Computed values

When VRh (Cmmm) (+0.8% [001] uniaxial strain) is calculated with DFT-r2SCAN, the longest distance from V to its first shell of neighbours is 2.810 Å and the mean transverse strain is -0.194 %.